First-principles data

Q: What does PBEsol give for neutral antisite Pd on the Hf sublattice (site 2 of 2) in D024 HfPd3 (P63/mmc) (supercell of 32 atoms, under hafnium-rich conditions)?
A: The E_form is 4.63 eV.

Task: estimate the PBEsol result for a neutral native Ti interstitial in TiSb2 (I4/mcm) (supercell of 24 atoms, under titanium-rich conditions).
Answer: E_form 3.00 eV

Task: estimate the WC result for neutral antisite Se on the Te sublattice (site 3 of 3) in Cd6SSe2Te3 (P3m1) (vs. pure elements, 36 atoms/cell) (remark: doubtful: it includes the strain energy of another functional's geometry).
Answer: E_form -0.42 eV

Q: What does PBE+D3(BJ) give for a neutral W-on-Nb antisite (site 3 of 3) in WNb3S7Se (P3m1) (36-atom cell, from the pure elements)?
A: The E_form is 0.65 eV.

Task: estimate the r2SCAN result for a neutral native O interstitial in LiH2OBr (Cmcm) (vs. pure elements, 40 atoms/cell) (remark: doubtful: it includes the strain energy of another functional's geometry).
Answer: E_form 0.79 eV

Q: What does PBEsol give for a neutral Zn-site vacancy (site 2 of 4) in Cd4Zn4STe7 (P1) (vs. pure elements, 32 atoms/cell) (remark: doubtful: it includes the strain energy of another functional's geometry)?
A: The E_form is 2.11 eV.

Task: estimate the PET-MAD-S 1.6 (machine-learned potential) result for neutral antisite Zr on the Ti sublattice in ZrTi2N3 (P-3m1) (vs. pure elements, 24 atoms/cell).
Answer: E_form 0.28 eV

Q: What does LDA give for a neutral Pt-on-Ni antisite (site 2 of 5) in IrPt2Ni5Si8 (Pm) (32-atom cell, from the pure elements) (remark: doubtful: it includes the strain energy of another functional's geometry)?
A: The E_form is -0.29 eV.